rucklidgeite (PbBi₂Te₄), neutral interstitial H atom (Hᵢ), 28-atom cell, from the pure elements
functional: rVV10
formation energy: 1.2 eV

InN in F-43m, neutral In interstitial, 32-atom cell, In-rich
functional: SCAN
remark: doubtful: it includes the strain energy of another functional's geometry
formation energy: 6.7 eV

trigonal B₂NP in P3m1, neutral B vacancy (V_B) (3-fold site), 36-atom cell, from the pure elements
functional: LDA
remark: doubtful: it includes the strain energy of another functional's geometry
formation energy: 0.4 eV

trigonal GaB₅N₅P in P3m1, neutral B vacancy (V_B) (site 2 of 5), 48-atom cell, from the pure elements
functional: GGA-PBE
formation energy: 3.7 eV

monoclinic BaSrCd₄P₄ in C2/m, neutral Cd vacancy (V_Cd) (site 1 of 2), 30-atom cell, from the pure elements
functional: r²SCAN
formation energy: 2.6 eV

Sn2S3Se in P3m1, neutral Sn interstitial, 24-atom cell, from the pure elements
functional: PET-OMat-S+D3(BJ) (machine-learned potential)
formation energy: 0.3 eV

rhombohedral ScTaC₂ in R-3m, neutral Sc vacancy (V_Sc), 28-atom cell, from the pure elements
functional: GGA-PBEsol
formation energy: 8.1 eV

YNbO4 in P21, neutral Nb vacancy, 24-atom cell, from the pure elements
functional: MACE-MPA-0+D3(BJ) (machine-learned potential)
formation energy: 12.9 eV